Simulation summary

Fe11O16 in P-4m2; r2SCAN+U; total magnetic moment per atom: 0.9 Bohr magnetons per atom
MoGaO4 in I4_1/a; r2SCAN; heat of formation: -2.0 eV per atom